First-principles data

formula & case & method & remark & result \\
\hline
interstitial nitrogen near the interface between amorphous Al$_2$O$_3$ and the underlying amorphous InGaZn$_4$O$_7$ & 1.7 Å into the amorphous InGaZn4O7 from interface 1, bonded to 1 Al + 2 O at charge +3, bonded to 1 O + 3 Zn at charge -1 & HISS & one site in one model; a metastable level in HSE06; the glass itself may hold the carrier; its depth differs with its charge; the same calculation in HSE06 missed its lab check & (+1/0) charge transition level above the VBM of amorphous InGaZn$_4$O$_7$ 2.52 eV \\
nitrogen substituting for oxygen near the interface of amorphous HfO$_2$ on amorphous InGaZn$_4$O$_7$ & 4.0 Å into the amorphous InGaZn4O7 from interface 2, at a site bonded to 1 Ga + 2 Zn & DFT-r2SCAN & one site in one model; one charge is only metastable; the glass itself may hold the carrier; includes a wider rearrangement of the stack; not converged with the cell's size; an unsure charge correction; the same calculation in HSE06 missed its lab check & (+5/+4) charge transition level above the VBM of amorphous InGaZn$_4$O$_7$ 1.41 eV \\